{"compound": "RhF₆(g) + 3 CH₃CH(CH₃)OH(g) → Rh(s) + 3 CH₃C(CH₃)O(g) + 6 HF(g)", "method": "ωB97M(2) with measured sublimation enthalpies", "remark": "the same calculation in ωB97M-V missed its lab check", "ΔHr at 298 K [eV]": -7.92}
{"compound": "Lu-doped layered hexagonal Al₀.₆₇Sc₀.₃₃N (16.7% of cation sites, layers held flat)", "system": "stress-free, one quasi-random Al24Sc16Lu8N48 cell", "method": "DFT (LDA)", "remark": "not checked against measurements", "unit-cell parameter a [Å]": 3.494, "lattice constant c [Å]": 4.370}
{"compound": "cleavage of the SiHBrI–Br bond in gas-phase SiHBr₂I", "method": "r2SCAN-D4//ωB97X-D3(BJ)", "remark": "not checked against measurements", "BDE at 0 K [eV]": 3.72}
{"compound": "gaseous Ni(CO)(CNMe)", "system": "name: carbonyl(methyl isocyanide)nickel", "method": "binary-encounter-Bethe (BEB) theory on Hartree-Fock orbitals with an ωB97M-V threshold", "remark": "not checked against measurements; its ionization threshold is unsure; Hartree-Fock's electronic state may differ from DFT's", "electron-impact total ionization cross section (TICS) at 8 eV [Å²]": 0.188, "electron-impact total ionization cross section (TICS) at 10 eV [Å²]": 0.450, "electron-impact total ionization cross section (TICS) at 12 eV [Å²]": 0.910, "electron-impact total ionization cross section (TICS) at 15 eV [Å²]": 1.66, "electron-impact total ionization cross section (TICS) at 20 eV [Å²]": 3.58, "electron-impact total ionization cross section (TICS) at 30 eV [Å²]": 7.17}
{"compound": "tetragonal (P42/nmc) Hf0.5Zr0.5O2 with Ga on 12.5% of the cation sites and Nb on 12.5% of the cation sites", "system": "stress-free, one quasi-random Hf12Zr12Ga4Nb4O64 cell", "method": "r2SCAN+rVV10", "remark": "this method missed its lab check; the tetragonal cell is distorted, and is tetragonal only on average", "tr(ε^S)/3 (static, relative)": 41.3, "lowest principal clamped static permittivity ε^S": 18.6, "intermediate principal low-frequency dielectric constant at constant strain, ionic plus electronic": 49.5, "maximum principal static dielectric constant, strain-clamped": 55.8}
{"compound": "a stack of α-In2Se3 (fourfold side up), α-In2Se3 (fourfold side down) and α-In2Se3 (fourfold side down) (bottom to top) in AcBbA BcCaB CaAbC stacking", "system": "sites lettered from the bottom, anions in capitals", "method": "DFT (LDA)", "remark": "not checked against measurements; rough, as the gap is nearly or fully closed; the LDA lacks long-range dispersion", "interlayer binding energy per interface [meV/Å²]": 11.18}
{"compound": "SiO₂-covered Ge(001)", "system": "Ge atom (bonded to 1 O at 1.80 Å, 1 Si at 2.38 Å and 2 Ge at 2.44 to 2.54 Å; 0.6 Å into the Ge from the interface) in a stack", "method": "HSE06 ΔSCF", "remark": "atoms' shifts narrowly missed their lab check; one small model of the interface", "Ge 2p core-level shift with respect to the mean binding energy in the germanium interior [eV]": 0.36}
{"compound": "gadolinium- and silicon-doped Pca2_1 Hf₀.₅Zr₀.₅O₂ with the two dopants on 6.25% and 3.12% of the cation sites respectively and 1.56% of the O sites vacant for charge compensation", "system": "stress-free, one quasi-random Zr15Hf14Gd2SiO63 cell, uniform polarization reversal through the tetragonal structure", "method": "r2SCAN+rVV10", "average anion displacement during polarization switching, measured against the cations [Å]": 0.473, "effective charge of an anion over its travel [e]": -1.97}
{"compound": "dissociative electron attachment to gas-phase SnI₃ yielding I⁻ and SnI₂", "method": "PBE0-D3(BJ)//ωB97X-D3(BJ)", "remark": "not checked against measurements", "0 K thermochemical limit for the reaction [eV]": -1.82}
{"compound": "gas-phase reaction Nb(NEt2)5 + NH3 → Nb(NH2)(NEt2)4 + HNEt2", "method": "ωB97M(2)//PBE0-D3(BJ)", "remark": "not checked against measurements", "enthalpy change of the reaction at 298 K [kJ/mol]": -11.8}
{"compound": "IrHCl₂ adsorbate on Ir(111)", "method": "optB88-vdW//rev-vdW-DF2", "remark": "the same calculation in rev-vdW-DF2 missed its lab check; some starts fell apart, so it may be short-lived", "formation energy relative to Ir(s), HCl(g) and H₂(g) [eV]": -1.42}
{"compound": "free-standing (001) slab of monoclinic (P21/c) ZrO₂ with 4 cation layers", "system": "in-plane lattice relaxed, with areas as cut, bare", "method": "one-shot HSE06 on r2SCAN+rVV10 orbitals and geometries", "remark": "not checked against measurements; the film left that phase as it relaxed, and what it became depends on the search; the k-mesh can miss a band edge", "IP (average of both sides) [eV]": 9.14, "electron affinity referenced to the mean vacuum level of the two surfaces [eV]": 3.18, "calculated electronic band gap (counting any surface states) [eV]": 6.0}
{"compound": "alpha-Al2O3", "space_group": "R-3c", "system": "Sb on Al's site, neutral, 1e20 defects/cm³", "method": "PBEsol (partly with r2SCAN force constants) + T-matrix and Boltzmann transport", "remark": "the same calculation in r2SCAN missed its lab check", "average rate of phonon scattering by defects at 2 THz from bond-stiffness changes alone [ns⁻¹]": 0.66, "average rate of phonon scattering by defects at 3 THz from bond-stiffness changes alone [ns⁻¹]": 3.6, "average rate of phonon scattering by defects at 4 THz from bond-stiffness changes alone [ns⁻¹]": 13, "average rate of phonon scattering by defects at 6 THz from bond-stiffness changes alone [ns⁻¹]": 140, "average rate of phonon scattering by defects at 8 THz from bond-stiffness changes alone [ns⁻¹]": 140, "average rate of phonon scattering by defects at 12 THz from bond-stiffness changes alone [ns⁻¹]": 170}
{"compound": "a-Si₃N₄ with an areal density of 4.3 per nm² for NH₂ and 4.3 per nm² for NH", "system": "reaction C2F3O2* + H* → CHF3 + CO2* at a full inhibitor layer of CF3COOH (bound by CF3COOH + NH2* → C2O2F3* + NH3; 3.4 per nm²), 1.16 nm² cell", "method": "transition-state theory on HSE06-D3(BJ)//r2SCAN+rVV10", "remark": "r2SCAN+rVV10 missed its lab check on layers' densities and losses; its edge-sharing tetrahedra may be unusually reactive; one patch of a glass that a learned potential made; the loss may only thin the layer; the slab has a lower form", "log10(net TOF / s⁻¹) at 150 °C, without competing reactions": -22.2, "log10(net TOF / s⁻¹) at 250 °C, without competing reactions": -15.3, "log10(net TOF / s⁻¹) at 350 °C, without competing reactions": -10.7, "log10(net TOF / s⁻¹) at 450 °C, without competing reactions": -7.3}
{"compound": "cubic metallic silver", "space_group": "Fm-3m", "system": "Sb substituting for Ag at an intrinsic stacking fault (ISF) on (111)", "method": "r2SCAN (VASP)", "remark": "not checked against measurements", "segregation energy at the site closest to the fault plane (negative = bound) [eV]": -0.054}
{"compound": "La-doped monoclinic HfO₂ (P21/c) with La on 12.5% of cation sites and charge-compensating vacancies on 3.12% of O sites", "system": "stress-free, one quasi-random Hf28La4O62 cell", "method": "DFT-PBEsol", "remark": "not checked against measurements", "energy relative to the polar orthorhombic Pca2_1 phase [meV per formula unit]": -17.4}
{"compound": "SiHI_ad → SiI_ad + H_ad on PtSi (011) (Si-terminated, axes b < a < c)", "method": "harmonic transition-state theory on optB88-vdW//rev-vdW-DF2", "remark": "the same calculation in rev-vdW-DF2 missed its lab check on barriers", "log10 of the forward rate constant in s⁻¹ at 200 °C": 8.9, "log10 of the forward rate constant in s⁻¹ at 300 °C": 9.6, "log10 of the forward rate constant in s⁻¹ at 400 °C": 10.1, "log10(k_rev/s⁻¹) at 300 °C, per site at unit coverages": 5.7}
{"compound": "an isolated pair of neutral Ag and Re atoms", "system": "lowest electronic state found, head-on collision, by centre-of-mass energy", "method": "scalar-relativistic LDA", "remark": "not checked against measurements; lacks spin-orbit coupling, which matters here", "minimum approach distance at an energy of 1 eV [Å]": 2.003, "minimum approach distance at an energy of 3 eV [Å]": 1.895, "minimum approach distance at an energy of 10 eV [Å]": 1.695, "minimum approach distance at an energy of 30 eV [Å]": 1.463, "minimum approach distance at an energy of 100 eV [Å]": 1.196}
{"compound": "the gas-phase dissociative electron attachment e⁻ + CF3OCH3 → CF3 + OCH3⁻", "system": "parent molecule: methyl trifluoromethyl ether", "method": "CCSD(T)//ωB97X-D3(BJ)", "remark": "not checked against measurements", "0 K thermochemical limit for the reaction [eV]": 2.97}
{"compound": "a-In-Ga-Zn-O (In:Ga:Zn = 1:1:2) containing an O_i defect", "system": "at a site where it rests at charge 0 as a peroxide ion, with O bonded to Zn at 1.98 Å, In at 2.30 Å, In at 2.33 Å, and O bonded to Zn at 2.05 Å, Zn at 2.30 Å", "method": "HSE06 (relaxed in HSE06)", "remark": "a learned potential made the glass; not checked against measurements, and a related check on crystals missed; the RPA puts such levels lower in energy; one site in one model", "(0/2−) level's depth below the conduction band minimum [eV]": 1.36}
{"compound": "gas-phase ion-pair formation e⁻ + ZrEtCl → ZrEt⁺ (rearranged) + Cl⁻ + e⁻", "method": "PBE0-D3(BJ)//ωB97X-D3(BJ)", "remark": "not checked against measurements; a ground state's spin is unsure", "0 K thermochemical limit for the reaction [eV]": 7.57}
{"compound": "bare Ru(0001) slab", "system": "HfI4 adsorbed on a full inhibitor layer of trimethoxy(propyl)silane (bound by Si(nPr)(OMe)3 → SiC6H15O3* + ½ H2; 1.9 per nm²), 1.57 nm² cell", "method": "optB88-vdW//r2SCAN+rVV10", "remark": "not checked against measurements", "adsorption energy of the intact molecule, negative when bound [eV]": -0.85}
{"compound": "bare W(110) slab", "system": "reaction Hf(NO3)4 → HfN4O12* (with its ring open) at a full inhibitor layer of butanethiol (bound by BuSH → C4H9* + S* + ½ H2; 2.7 per nm²), 1.48 nm² cell", "method": "optB88-vdW//r2SCAN+rVV10", "remark": "not checked against measurements; a product has no bond to the surface, and might desorb; other bonds change too", "reaction energy to the adsorbed products, relative to the separated reactants [eV]": -5.88}
{"compound": "lone Au atom on a substrate-free h-BN monolayer with a four-atom hole left by taking out one B and its three nearest neighbours", "method": "HSE06+rVV10 on r2SCAN+rVV10 geometries", "remark": "the same calculation in r2SCAN+rVV10 missed its lab check", "binding energy at the global-minimum site with respect to the free atom, positive if bound [eV]": 1.80, "penetration transition-state energy vs. free atom [eV]": -1.73, "energy at the most stable site relative to an adatom on the pristine sheet [eV]": -1.48, "energy difference between the penetration transition state and an adatom on the pristine sheet, positive if the transition state is higher [eV]": -1.41}
{"compound": "monoclinic hafnium(IV) oxide", "system": "yttrium–vacancy defect pair (YHf–VO), charge 0, spin 1/2, on the O site with 3 Hf at a mean 2.08 Å, about C1 symmetry, nucleus: Y with 6 O at 2.14 to 2.29 Å, part of the defect, 4.03 Å from the atom with the most spin", "method": "hybrid DFT (HSE06)", "remark": "hardly checked against measurements for such a metal; the isotropic part lacks core polarization", "smallest-magnitude principal value of the ⁸⁹Y hyperfine tensor [MHz]": -40.9, "intermediate-magnitude principal value of the ⁸⁹Y hyperfine tensor [MHz]": -41.9, "largest-magnitude principal value of the ⁸⁹Y hyperfine tensor [MHz]": -55.4}
{"compound": "gas-phase dissociative ionization e⁻ + ZnMe2(NH3) → ZnMe(NH3) + CH3⁺ + 2 e⁻", "method": "PBE0-D3(BJ)//ωB97X-D3(BJ)", "remark": "not checked against measurements", "0 K thermochemical limit for the reaction [eV]": 13.06}
{"compound": "Cu diffusion in fcc Al (bulk)", "method": "DFT-PBEsol", "remark": "the same calculation in r2SCAN missed its lab check", "energy difference between substitutional Cu and the most stable state of Cu there [eV]": 0.00, "relative energy of the substitutional Cu–vacancy pair on Al sites, referenced to the most stable Cu state there [eV]": 0.75}
{"compound": "gaseous SiEtF2", "system": "name: ethyldifluorosilicon", "method": "ωB97M-V without VV10//ωB97X-D3(BJ)", "dipole moment μ [D]": 2.27}
{"compound": "AlN (wurtzite), In content 8.33% of cation sites", "system": "(0001) film at -3% biaxial strain, one quasi-random Al44In4N48 cell", "method": "r2SCAN+rVV10", "remark": "this method missed its lab check", "electronic dielectric constant in the basal plane": 4.31, "electronic dielectric constant along [0001]": 4.59}
{"compound": "C6* (chain) → CCCC* + C2* on Si-terminated NbSi₂(10-12)", "system": "chain-C6: a chain of bare carbon atoms", "method": "RPBE//rev-vdW-DF2", "activation energy (Ea) relative to the adsorbed reactant state [eV]": 0.88}
{"compound": "aqueous cleavage of the Ge-F bond of [GeF5-F]²⁻ by water", "system": "3 further explicit waters, in pure water, dissociative path", "method": "ωB97M-V/C-PCM//B3LYP-D4", "remark": "this method missed its lab check; in ωB97M-V/SMD it lies below a neighboring minimum, so is no barrier from that side; continuum solvation is poor at so high a charge", "Gibbs energy of the Ge–O bond-forming transition state (TS2) at 25 °C measured from the reactants at infinite separation [kJ/mol]": 92.8}
{"compound": "Chevrel LiMo₆Se₈", "system": "r2SCAN structure", "method": "HSE06 + Boltzmann transport with a constant relaxation time", "remark": "the same calculation in r2SCAN missed its lab check on Hall coefficients for a constant mean free path; the mean Hall coefficient's sign depends on the scattering that is assumed", "normal Hall coefficient at 295 K (low field along a, negative for n-type conduction) [×10⁻¹⁰ m³/C]": 11.8, "295 K low-field ordinary Hall coefficient (B along c, electrons negative, holes positive) [×10⁻¹⁰ m³/C]": 13.0, "295 K ordinary Hall coeff. (low field, avg. over directions, − for electrons, + for holes) [×10⁻¹⁰ m³/C]": 12.2}